DFT results

Crystal  Space group  Case  Functional  γ_surf [J/m2]
Sc3SnN2  P63/mmc  (10-12) surface  r²SCAN+rVV10  1.71
Rh3B(001) surface  Cmcm  -  DFT (r2SCAN)  2.22
paraelectric strontium bismuth tantalate(103) surface  I4/mmm  -  DFT (r2SCAN)  1.11
SnNiMg4(001) surface  Immm  ISPIN = 1  DFT (r2SCAN)  0.56